* monoclinic C4Te6 in #14, P = 2 GPa: rVV10 longest distance from Te to its first shell of neighbours 2.139 Å, change in volume -8.518 %
* K2SrCd2Te4 in C2/m, -2.4% biaxial strain in the (010) plane: hybrid DFT (HSE06) longest distance from Te to its first shell of neighbours 2.967 Å, strain normal to the (010) plane 1.097 %